First-principles data

At the DFT-r2SCAN level, Sc₂MgIr₅B₂ (P4/mbm) shows an unscreened plasma frequency of 3.33 eV, a root-mean-square Fermi velocity of 4.36 ×10⁵ m/s, a product of resistivity and mean free path of 22.5 ×10⁻¹⁶ Ω m², an ωp,min of 2.80 eV, a largest principal plasma frequency of 4.21 eV and a product of bulk resistivity and mean free path (ρ0λ) along the optimal axis of 17.2 ×10⁻¹⁶ Ω m². According to DFT-r2SCAN, CuMgIn₄S₈ (R3m) has an unscreened plasma frequency of 1.23 eV, a root-mean-square Fermi velocity of 1.92 ×10⁵ m/s, a product of resistivity and mean free path of 68.3 ×10⁻¹⁶ Ω m², an ωp,min of 1.14 eV, a largest principal plasma frequency of 1.27 eV and a product of bulk resistivity and mean free path (ρ0λ) along the optimal axis of 64.7 ×10⁻¹⁶ Ω m². At the r2SCAN+rVV10 level, NaLi₂TlBr₆ (R3) shows an electron eff. mass (ab plane) of 0.85 m₀ and an electron effective mass along c of 1.1 m₀. At the DFT-HSE06 level, Rb3Tm2PuS6 (C2/m) (remark: 4f levels left out) shows a theoretical VBM–CBM gap of 2.47 eV. At the DFT-r2SCAN level, YPt₅ (P6/mmm) shows an ε2^inter(0.5 eV) of 66, an ε2^inter(0.75 eV) of 50, an ε2^inter(1 eV) of 54, an ε2^inter(1.25 eV) of 37, an ε2^inter(1.5 eV) of 28 and an ε2^inter(2 eV) of 22. According to DFT-r2SCAN, La₃RhAl (C2/m) has a dNN(Al–Al) of 2.66 angstrom and a minimum lanthanum–rhodium bond distance d_min of 2.74 angstrom. According to DFT-r2SCAN, SrHfF₆ (P2₁/c) has an average electron effective mass of 1.30 m₀. At the DFT-r2SCAN level, Hf₃Ir₂In₃ (P6̄2m) shows an ε1 at 633 nm of 2.7 and an optical dielectric constant (imaginary part, 633 nm) of 27.